amorphous Ga-Zn-O with Ga:Zn = 1:5, H atom (neighbours Zn at 1.63 Å (which has 3 O), Zn at 1.85 Å (3 O); nearest O at 2.93 and 3.01 Å) at an O vacancy holding one H (charge +1; as H on metal; the missing O was bonded to 4 Zn; nearest metals Zn at 1.8 Å, Zn at 1.9 Å, Zn at 2.6 Å, Zn at 2.7 Å and Zn at 3.1 Å)
functional: LAK on r2SCAN geometries
remark: such values missed their lab check, which had only other elements; a learned potential made the glass
C_Q(²H): 0.059 MHz
EFG asymmetry parameter η: 0.29